bare Ru(0001), intact adsorbed iPrOH, coverage 0.99 per nm² / r²SCAN on r²SCAN+rVV10 geometries / work function (WF) of the surface with the adsorbed species 4.06 eV